Relaxed structures from a DFT study of Ge on Ga's site next to a vacancy of N in GaN (P63mc)

They can include metastable forms and reference structures, such as a clean host or a free molecule. Learned potentials proposed many of the starting structures, and made any amorphous part.

A periodic cell (Ga77GeN77), relaxed in HSE06:
155
Lattice="11.1438 -2.7574 5.1846 -1.592 -8.2721 10.3692 6.3679 -5.5148 -10.3692" pbc="T T T"
N 7.928 -6.36 -8.41
Ga 6.369 -7.332 -7.777
Ga 4.899 -4.525 -7.694
N 6.37 -7.347 -5.821
N 9.553 -7.349 -5.82
N 12.749 -7.346 -5.822
N 4.769 -4.6 -5.74
Ga 6.373 -9.189 -5.203
Ga 4.777 -6.442 -5.158
Ga 7.963 -6.444 -5.156
Ga 11.151 -6.433 -5.185
N 6.374 -9.191 -3.254
N 9.557 -9.191 -3.233
N 12.747 -9.184 -3.234
N 15.953 -9.117 -3.233
N 4.776 -6.444 -3.206
N 7.965 -6.445 -3.205
N 11.171 -6.439 -3.23
N 3.176 -3.673 -3.205
N 6.367 -3.676 -3.184
Ga 4.769 -10.113 -2.66
Ga 7.959 -10.11 -2.603
Ga 11.152 -10.104 -2.594
Ga 14.352 -10.072 -2.598
Ga 6.369 -7.367 -2.579
Ga 9.568 -7.356 -2.586
Ga 12.779 -7.35 -2.593
Ga 4.77 -4.599 -2.576
Ga 7.963 -4.601 -2.581
N 6.347 -12.857 -0.729
N 4.774 -10.133 -0.73
N 7.952 -10.113 -0.643
N 11.143 -10.106 -0.638
N 14.334 -10.101 -0.644
N 3.185 -7.374 -0.63
N 6.361 -7.375 -0.623
N 9.553 -7.358 -0.632
N 12.743 -7.35 -0.638
N 4.766 -4.599 -0.622
N 7.952 -4.607 -0.629
N 11.145 -4.603 -0.645
N 3.165 -1.825 -0.623
Ge 4.767 -11.953 0.04
Ga 7.922 -11.95 -0.006
Ga 11.129 -11.944 0
Ga 14.319 -11.942 -0.02
Ga 3.201 -9.222 -0.009
Ga 6.345 -9.222 -0.004
Ga 9.544 -9.197 -0.001
Ga 12.738 -9.189 0
Ga 4.772 -6.442 0.004
Ga 7.954 -6.448 0.005
Ga 11.145 -6.439 0
Ga 14.322 -6.43 0.028
Ga 3.176 -3.669 0.005
Ga 6.363 -3.677 0.002
Ga 9.549 -3.688 -0.015
Ga 1.574 -0.887 -0.004
N 14.308 -11.948 1.929
N 9.545 -3.695 1.932
N 9.538 -14.7 1.959
N 7.877 -11.956 1.958
N 11.112 -11.95 1.955
N 3.232 -9.256 1.955
N 6.32 -9.255 1.96
N 9.534 -9.201 1.956
N 12.732 -9.195 1.957
N 7.941 -6.456 1.961
N 1.609 -6.45 1.953
N 4.773 -6.441 1.958
N 11.138 -6.441 1.956
N 3.176 -3.655 1.959
N 6.362 -3.676 1.958
Ga 9.508 -12.864 2.593
Ga 12.721 -12.869 2.58
Ga 7.941 -10.12 2.598
Ga 11.134 -10.113 2.591
Ga 14.323 -10.121 2.598
Ga 3.202 -7.39 2.589
Ga 6.347 -7.387 2.594
Ga 9.544 -7.36 2.592
Ga 12.729 -7.357 2.601
Ga 1.596 -4.599 2.583
Ga 4.768 -4.593 2.591
Ga 7.953 -4.603 2.588
Ga 11.139 -4.597 2.583
Ga 3.16 -1.807 2.595
Ga 6.362 -1.834 2.589
Ga 6.246 -12.797 2.682
Ga 4.776 -10.251 2.682
N 14.34 -15.618 4.448
N 9.549 -12.864 4.547
N 12.74 -12.873 4.537
N 1.598 -10.114 4.547
N 11.145 -10.113 4.546
N 3.188 -7.36 4.541
N 6.372 -7.353 4.549
N 9.554 -7.351 4.547
N 1.597 -4.594 4.533
N 4.78 -4.594 4.546
N 7.971 -4.583 4.546
N 11.143 -4.589 4.541
N 6.378 -12.873 4.633
N 4.777 -10.098 4.634
N 7.959 -10.11 4.555
N 12.734 -7.358 4.555
Ga 12.766 -14.711 5.172
Ga 11.15 -11.955 5.177
Ga 4.777 -11.948 5.239
Ga 7.969 -11.945 5.21
Ga 3.176 -9.186 5.211
Ga 6.377 -9.183 5.21
Ga 9.554 -9.19 5.182
Ga 12.74 -9.201 5.184
Ga 1.598 -6.432 5.163
Ga 4.776 -6.435 5.182
Ga 7.964 -6.423 5.179
Ga 11.144 -6.427 5.181
Ga 3.187 -3.675 5.18
Ga 6.373 -3.672 5.18
Ga 9.563 -3.647 5.171
N 12.816 -14.716 7.137
N 11.162 -11.96 7.133
N 9.559 -9.188 7.137
N 1.597 -6.427 7.113
N 4.774 -6.429 7.138
N 7.971 -6.406 7.135
N 11.15 -6.419 7.136
N 7.97 -11.949 7.159
N 3.173 -9.185 7.162
N 6.375 -9.18 7.159
Ga -0.004 -7.352 7.71
Ga 9.565 -12.873 7.776
Ga 12.756 -12.88 7.776
Ga 1.579 -10.103 7.791
Ga 4.773 -10.102 7.787
Ga 7.965 -10.107 7.78
Ga 11.153 -10.117 7.765
Ga 3.177 -7.343 7.782
Ga 6.373 -7.334 7.774
Ga 9.556 -7.342 7.764
N 4.762 -10.107 9.738
N 7.952 -10.114 9.727
N 11.149 -10.115 9.715
N 3.162 -7.343 9.739
N 6.356 -7.343 9.724
N 9.55 -7.346 9.715
Ga 9.551 -9.191 10.33
Ga 11.144 -11.956 10.353
Ga 3.172 -9.185 10.374
Ga 6.357 -9.185 10.352
N 11.137 -11.959 12.302
N 6.35 -9.185 12.299
N 9.546 -9.194 12.268
Ga 7.952 -10.114 12.889

A periodic cell (Ga77GeN77, charge +2), relaxed in HSE06:
155
Lattice="11.1438 -2.7574 5.1846 -1.592 -8.2721 10.3692 6.3679 -5.5148 -10.3692" pbc="T T T"
N 7.96 -6.433 -8.416
Ga 6.387 -7.364 -7.758
N 6.371 -7.353 -5.818
N 9.558 -7.353 -5.824
N 12.766 -7.355 -5.826
N 4.781 -4.594 -5.833
Ga 6.372 -9.192 -5.181
Ga 4.778 -6.434 -5.181
Ga 7.962 -6.432 -5.184
Ga 11.129 -6.428 -5.181
N 6.362 -9.196 -3.222
N 9.55 -9.192 -3.231
N 12.736 -9.191 -3.227
N 15.923 -9.188 -3.225
N 4.777 -6.433 -3.232
N 7.959 -6.436 -3.232
N 11.148 -6.437 -3.232
N 3.185 -3.676 -3.232
N 6.367 -3.677 -3.231
Ga 4.775 -10.104 -2.603
Ga 7.962 -10.109 -2.594
Ga 11.136 -10.113 -2.59
Ga 14.311 -10.117 -2.576
Ga 6.367 -7.352 -2.593
Ga 9.549 -7.355 -2.592
Ga 12.722 -7.364 -2.576
Ga 15.919 -7.354 -2.583
Ga 4.776 -4.596 -2.592
Ga 7.956 -4.599 -2.596
N 6.289 -12.837 -0.619
N 4.765 -10.194 -0.619
N 7.956 -10.112 -0.64
N 11.141 -10.11 -0.637
N 14.33 -10.109 -0.634
N 3.193 -7.368 -0.641
N 6.356 -7.374 -0.637
N 9.55 -7.354 -0.639
N 12.739 -7.354 -0.635
N 4.774 -4.596 -0.638
N 7.953 -4.605 -0.637
N 11.148 -4.6 -0.637
N 3.175 -1.827 -0.639
Ge 4.665 -12.011 -0.035
Ga 7.951 -11.931 0.009
Ga 11.129 -11.944 -0.003
Ga 14.326 -11.947 -0.002
Ga 3.182 -9.186 0.011
Ga 6.378 -9.205 0.009
Ga 9.552 -9.19 0
Ga 12.733 -9.194 0.004
Ga 4.777 -6.434 0.002
Ga 7.954 -6.447 -0.002
Ga 11.142 -6.44 0
Ga 14.329 -6.434 0.003
Ga 3.186 -3.675 0.001
Ga 6.363 -3.679 -0.004
Ga 9.549 -3.698 -0.035
Ga 1.595 -0.925 0.011
N 4.769 -11.953 1.881
N 9.556 -14.706 1.957
N 14.33 -11.952 1.959
N 7.955 -11.948 1.953
N 11.14 -11.949 1.954
N 3.185 -9.192 1.953
N 6.367 -9.195 1.953
N 9.549 -9.192 1.954
N 12.736 -9.194 1.955
N 1.595 -6.434 1.951
N 4.777 -6.433 1.954
N 7.96 -6.433 1.956
N 11.144 -6.435 1.955
N 3.184 -3.675 1.954
N 6.37 -3.675 1.955
N 9.555 -3.682 1.964
Ga 6.38 -12.873 2.586
Ga 9.551 -12.867 2.592
Ga 12.733 -12.849 2.581
Ga 4.777 -10.097 2.586
Ga 7.963 -10.108 2.598
Ga 11.142 -10.106 2.589
Ga 14.33 -10.105 2.589
Ga 6.366 -7.352 2.59
Ga 9.552 -7.356 2.591
Ga 12.74 -7.356 2.588
Ga 3.186 -7.346 2.595
Ga 1.596 -4.598 2.595
Ga 4.773 -4.597 2.591
Ga 7.948 -4.601 2.582
Ga 11.159 -4.607 2.581
Ga 3.19 -1.843 2.593
Ga 6.36 -1.846 2.583
N 6.362 -12.865 4.532
N 9.553 -12.868 4.547
N 12.741 -12.862 4.539
N 4.777 -10.117 4.532
N 7.961 -10.109 4.549
N 11.146 -10.105 4.545
N 3.187 -7.353 4.547
N 12.745 -7.357 4.542
N 6.369 -7.349 4.545
N 9.553 -7.348 4.548
N 1.593 -4.596 4.549
N 4.785 -4.59 4.547
N 7.971 -4.57 4.543
N 11.153 -4.595 4.54
N 1.593 -10.111 4.551
Ga 12.621 -14.616 5.247
Ga 4.777 -11.948 5.19
Ga 7.955 -11.946 5.184
Ga 11.124 -11.926 5.188
Ga 3.188 -9.19 5.184
Ga 6.367 -9.193 5.183
Ga 9.55 -9.19 5.187
Ga 12.744 -9.195 5.184
Ga 7.956 -6.451 5.187
Ga 11.157 -6.464 5.188
Ga 1.597 -6.434 5.185
Ga 4.775 -6.432 5.186
Ga 9.572 -3.829 5.249
Ga 3.185 -3.678 5.186
Ga 6.363 -3.679 5.199
N 12.741 -14.706 7.144
N 7.959 -11.952 7.141
N 11.147 -11.952 7.137
N 3.185 -9.191 7.136
N 6.366 -9.191 7.14
N 9.552 -9.191 7.144
N 1.585 -6.437 7.146
N 4.772 -6.433 7.14
N 7.959 -6.428 7.137
N 11.146 -6.431 7.137
Ga 9.552 -12.869 7.774
Ga 12.737 -12.848 7.795
Ga 1.599 -10.113 7.773
Ga 4.773 -10.112 7.772
Ga 7.958 -10.112 7.77
Ga 11.149 -10.108 7.771
Ga 0.006 -7.357 7.766
Ga 3.183 -7.355 7.775
Ga 6.363 -7.351 7.772
Ga 9.552 -7.35 7.772
N 4.768 -10.11 9.732
N 7.958 -10.112 9.746
N 11.151 -10.113 9.728
N 3.158 -7.351 9.733
N 6.36 -7.347 9.732
N 9.552 -7.345 9.728
Ga 6.35 -9.182 10.334
Ga 9.57 -9.182 10.321
Ga 11.146 -11.949 10.368
Ga 3.178 -9.188 10.37
N 11.143 -11.945 12.329
N 6.366 -9.186 12.333
N 9.565 -9.184 12.311
Ga 7.97 -10.105 12.712

A periodic cell (Ga77GeN77, charge +1, net moment 1 μB), relaxed in HSE06:
155
Lattice="11.1438 -2.7574 5.1846 -1.592 -8.2721 10.3692 6.3679 -5.5148 -10.3692" pbc="T T T"
N 7.956 -6.426 -8.416
Ga 6.364 -7.347 -7.789
N 6.362 -7.353 -5.834
N 9.544 -7.355 -5.826
N 12.71 -7.371 -5.836
N 4.786 -4.592 -5.839
Ga 6.364 -9.192 -5.186
Ga 4.777 -6.432 -5.189
Ga 7.955 -6.437 -5.188
Ga 11.129 -6.435 -5.184
N 15.918 -9.167 -3.271
N 6.361 -9.2 -3.226
N 9.55 -9.193 -3.233
N 12.733 -9.196 -3.24
N 4.776 -6.434 -3.236
N 7.958 -6.439 -3.235
N 11.149 -6.437 -3.233
N 3.183 -3.676 -3.237
N 6.367 -3.678 -3.234
Ga 4.774 -10.116 -2.591
Ga 7.961 -10.108 -2.592
Ga 11.141 -10.113 -2.594
Ga 14.325 -10.107 -2.604
Ga 6.366 -7.354 -2.596
Ga 9.553 -7.355 -2.596
Ga 12.74 -7.361 -2.605
Ga 15.934 -7.346 -2.599
Ga 4.774 -4.596 -2.596
Ga 7.958 -4.599 -2.599
N 12.744 -7.353 -0.651
N 6.353 -12.822 -0.607
N 4.812 -10.134 -0.609
N 7.974 -10.101 -0.637
N 11.15 -10.111 -0.64
N 14.334 -10.11 -0.649
N 3.186 -7.368 -0.639
N 6.366 -7.353 -0.642
N 9.556 -7.35 -0.642
N 4.764 -4.596 -0.643
N 7.953 -4.598 -0.644
N 11.146 -4.596 -0.639
N 3.165 -1.825 -0.64
Ge 4.748 -11.955 0.009
Ga 7.986 -11.925 0.015
Ga 11.146 -11.948 -0.002
Ga 14.329 -11.948 -0.003
Ga 3.188 -9.198 0.009
Ga 6.403 -9.176 0.015
Ga 9.567 -9.184 0.001
Ga 12.742 -9.191 -0.007
Ga 4.774 -6.435 -0.001
Ga 7.962 -6.435 -0.006
Ga 11.15 -6.435 -0.007
Ga 14.332 -6.435 -0.005
Ga 3.175 -3.672 -0.003
Ga 6.359 -3.681 -0.009
Ga 9.547 -3.686 -0.02
Ga 1.58 -0.911 0.008
N 9.542 -14.706 1.95
N 4.817 -11.925 1.939
N 12.741 -9.192 1.949
N 7.959 -6.441 1.948
N 3.175 -3.676 1.95
N 6.357 -3.684 1.945
N 9.539 -3.697 1.949
N 11.151 -11.952 1.954
N 14.333 -11.954 1.959
N 7.976 -11.942 1.961
N 3.191 -9.193 1.954
N 6.382 -9.185 1.96
N 9.561 -9.191 1.955
N 1.588 -6.434 1.954
N 4.773 -6.438 1.952
N 11.146 -6.433 1.95
Ga 6.402 -12.869 2.603
Ga 9.563 -12.87 2.594
Ga 12.739 -12.869 2.583
Ga 4.791 -10.08 2.604
Ga 7.973 -10.104 2.603
Ga 11.151 -10.111 2.59
Ga 14.33 -10.109 2.589
Ga 9.554 -7.353 2.589
Ga 12.737 -7.354 2.588
Ga 3.18 -7.349 2.594
Ga 6.368 -7.347 2.596
Ga 1.585 -4.594 2.59
Ga 4.763 -4.6 2.587
Ga 7.938 -4.611 2.58
Ga 11.144 -4.599 2.581
Ga 6.344 -1.851 2.581
Ga 3.179 -1.841 2.591
N 6.374 -12.866 4.547
N 9.56 -12.872 4.547
N 12.766 -12.915 4.54
N 1.592 -10.115 4.536
N 4.778 -10.11 4.547
N 11.155 -10.126 4.546
N 3.175 -7.356 4.547
N 6.362 -7.359 4.548
N 9.553 -7.355 4.544
N 12.726 -7.346 4.544
N 1.584 -4.597 4.546
N 4.76 -4.604 4.54
N 7.928 -4.619 4.533
N 11.116 -4.553 4.538
N 7.967 -10.11 4.553
Ga 9.493 -3.667 5.146
Ga 12.722 -14.76 5.151
Ga 11.155 -11.965 5.184
Ga 4.782 -11.947 5.185
Ga 7.969 -11.948 5.188
Ga 3.181 -9.193 5.183
Ga 6.371 -9.194 5.19
Ga 9.562 -9.196 5.186
Ga 12.737 -9.191 5.184
Ga 7.955 -6.453 5.188
Ga 1.586 -6.434 5.186
Ga 4.768 -6.439 5.184
Ga 11.132 -6.424 5.182
Ga 3.175 -3.68 5.182
Ga 6.345 -3.692 5.178
N 12.759 -14.719 7.1
N 7.963 -11.952 7.141
N 11.153 -11.955 7.136
N 3.179 -9.192 7.137
N 6.367 -9.192 7.143
N 9.554 -9.194 7.141
N 1.577 -6.435 7.147
N 4.771 -6.436 7.139
N 7.962 -6.433 7.14
N 11.136 -6.426 7.135
Ga 9.557 -12.871 7.774
Ga 12.743 -12.872 7.766
Ga 1.59 -10.111 7.773
Ga 4.772 -10.111 7.772
Ga 7.96 -10.112 7.774
Ga 11.144 -10.113 7.78
Ga -0.009 -7.352 7.779
Ga 3.179 -7.354 7.774
Ga 6.365 -7.352 7.776
Ga 9.551 -7.356 7.78
N 4.764 -10.111 9.728
N 7.953 -10.114 9.735
N 11.135 -10.111 9.741
N 3.181 -7.351 9.73
N 6.369 -7.353 9.732
N 9.549 -7.363 9.741
Ga 11.145 -11.951 10.367
Ga 3.175 -9.189 10.366
Ga 6.357 -9.193 10.351
Ga 9.539 -9.2 10.375
N 11.14 -11.943 12.328
N 6.347 -9.196 12.321
N 9.511 -9.214 12.369
Ga 7.902 -10.148 12.931

A periodic cell (Ga77GeN77, charge +1, net moment 1 μB), relaxed in HSE06:
155
Lattice="11.1438 -2.7574 5.1846 -1.592 -8.2721 10.3692 6.3679 -5.5148 -10.3692" pbc="T T T"
N 7.939 -6.393 -8.416
Ga 6.369 -7.35 -7.772
N 6.371 -7.351 -5.822
N 9.554 -7.35 -5.823
N 12.751 -7.35 -5.822
N 4.778 -4.595 -5.787
Ga 6.371 -9.194 -5.194
Ga 4.778 -6.444 -5.169
Ga 7.962 -6.445 -5.168
Ga 11.15 -6.433 -5.185
N 6.368 -9.193 -3.237
N 9.555 -9.191 -3.233
N 12.743 -9.187 -3.233
N 15.942 -9.15 -3.235
N 4.776 -6.437 -3.22
N 7.963 -6.439 -3.219
N 11.161 -6.436 -3.232
N 3.181 -3.675 -3.219
N 6.368 -3.676 -3.208
Ga 4.772 -10.116 -2.644
Ga 7.962 -10.109 -2.601
Ga 11.147 -10.108 -2.594
Ga 14.334 -10.096 -2.594
Ga 6.369 -7.358 -2.588
Ga 9.562 -7.355 -2.59
Ga 12.752 -7.355 -2.591
Ga 4.773 -4.597 -2.582
Ga 7.962 -4.599 -2.584
Ga 15.948 -7.339 -2.538
N 6.326 -12.845 -0.673
N 4.775 -10.158 -0.673
N 7.956 -10.112 -0.642
N 11.144 -10.108 -0.64
N 14.333 -10.105 -0.642
N 3.19 -7.37 -0.635
N 6.36 -7.37 -0.631
N 9.552 -7.355 -0.637
N 12.742 -7.351 -0.64
N 4.77 -4.597 -0.63
N 7.955 -4.603 -0.632
N 11.144 -4.599 -0.64
N 3.171 -1.825 -0.631
Ge 4.773 -11.951 0.016
Ga 7.949 -11.941 -0.005
Ga 11.135 -11.946 -0.003
Ga 14.322 -11.946 -0.012
Ga 6.368 -9.204 -0.004
Ga 9.552 -9.192 -0.002
Ga 12.737 -9.191 0
Ga 4.774 -6.437 0.002
Ga 7.957 -6.443 0.001
Ga 11.144 -6.437 -0.001
Ga 14.32 -6.429 0.017
Ga 3.179 -3.673 0.002
Ga 6.365 -3.677 0.002
Ga 9.549 -3.684 -0.008
Ga 1.58 -0.915 -0.003
N 14.319 -11.95 1.946
N 9.548 -3.684 1.948
N 9.544 -14.703 1.957
N 7.91 -11.951 1.952
N 11.124 -11.95 1.953
N 3.209 -9.231 1.951
N 6.343 -9.231 1.953
N 9.541 -9.198 1.953
N 12.734 -9.195 1.955
N 1.601 -6.445 1.952
N 4.774 -6.439 1.955
N 7.95 -6.448 1.956
N 11.141 -6.439 1.954
N 3.178 -3.665 1.955
N 6.364 -3.678 1.956
Ga 6.341 -12.854 2.649
Ga 9.535 -12.869 2.593
Ga 12.725 -12.867 2.582
Ga 4.776 -10.138 2.649
Ga 7.956 -10.113 2.6
Ga 11.139 -10.111 2.591
Ga 14.325 -10.114 2.592
Ga 3.192 -7.364 2.592
Ga 6.358 -7.363 2.594
Ga 9.549 -7.357 2.591
Ga 12.733 -7.356 2.595
Ga 1.594 -4.599 2.588
Ga 4.772 -4.594 2.591
Ga 7.954 -4.601 2.587
Ga 11.141 -4.6 2.585
Ga 3.178 -1.828 2.595
Ga 6.365 -1.839 2.589
N 14.366 -15.604 4.509
N 9.549 -12.866 4.545
N 12.737 -12.87 4.54
N 1.595 -10.112 4.547
N 7.961 -10.11 4.55
N 11.145 -10.112 4.545
N 3.188 -7.359 4.543
N 6.371 -7.353 4.546
N 9.553 -7.352 4.546
N 12.737 -7.357 4.549
N 1.595 -4.596 4.541
N 4.779 -4.595 4.545
N 7.97 -4.583 4.546
N 11.144 -4.594 4.543
N 6.369 -12.868 4.584
N 4.778 -10.11 4.584
Ga 12.744 -14.701 5.177
Ga 14.325 -11.961 5.178
Ga 4.777 -11.948 5.219
Ga 7.969 -11.943 5.2
Ga 11.143 -11.949 5.18
Ga 3.175 -9.187 5.201
Ga 6.379 -9.184 5.2
Ga 9.556 -9.19 5.184
Ga 12.739 -9.198 5.182
Ga 1.595 -6.434 5.173
Ga 4.777 -6.434 5.184
Ga 7.964 -6.428 5.18
Ga 11.145 -6.437 5.182
Ga 3.187 -3.677 5.182
Ga 6.37 -3.675 5.182
Ga 9.561 -3.674 5.177
N 12.785 -14.709 7.135
N 7.964 -11.951 7.148
N 11.154 -11.956 7.135
N 3.18 -9.19 7.149
N 6.37 -9.186 7.148
N 9.555 -9.191 7.138
N 1.593 -6.432 7.13
N 4.775 -6.432 7.138
N 7.967 -6.419 7.135
N 11.147 -6.426 7.136
Ga -0.005 -7.351 7.726
Ga 9.558 -12.87 7.777
Ga 12.741 -12.871 7.781
Ga 1.588 -10.108 7.782
Ga 4.776 -10.106 7.785
Ga 7.962 -10.11 7.778
Ga 11.148 -10.114 7.77
Ga 3.183 -7.349 7.777
Ga 6.37 -7.344 7.775
Ga 9.554 -7.349 7.77
N 4.768 -10.108 9.736
N 7.954 -10.114 9.729
N 11.147 -10.114 9.724
N 3.165 -7.349 9.734
N 6.36 -7.349 9.729
N 9.55 -7.349 9.724
Ga 9.551 -9.192 10.339
Ga 11.141 -11.952 10.361
Ga 3.179 -9.189 10.372
Ga 6.362 -9.189 10.36
N 11.141 -11.952 12.317
N 6.361 -9.19 12.316
N 9.549 -9.193 12.291
Ga 7.959 -10.111 12.909
